[PET-MAD (a learned potential)] -4%-strained ruthenium (0001) surface with adsorbed O atoms: adsorption energy E_ads of O at 1/4 monolayer = -3.34 eV, differential adsorption energy of oxygen on going from 1/4 to 1/2 monolayer = -3.20 eV, differential O adsorption energy from 1/2 to 1 ML = -2.04 eV, perpendicular O–substrate stretch at θ = 1/4 ML = 540 cm-1